DFT results

| Formula | Space group | Functional | Remark | Result |
|---|---|---|---|---|
| Na2PtTe2 | Cmc21 | r²SCAN+rVV10 | the crystal is unstable | energy given off on taking up O2 4.74 eV per molecule |
| CuAlTeS | Cc | r²SCAN+rVV10 | the crystal is unstable | energy given off on taking up O2 11.19 eV per molecule |
| Ag<sub>3</sub>PSe<sub>4</sub> | Pmn2<sub>1</sub> | DFT-r2SCAN | - | energy given off on taking up O2 5.54 eV per molecule; mass that the first step takes up as O2 4.5 % |
| RhSbS | P2<sub>1</sub>3 | r²SCAN+rVV10 | - | energy given off on taking up O2 3.80 eV per molecule; mass that the first step takes up as O2 12.5 % |
| CuPt-ordered Ga2AsP | R3m | DFT-r2SCAN | - | energy given off on taking up O2 6.43 eV per molecule; mass that the first step takes up as O2 26.1 % |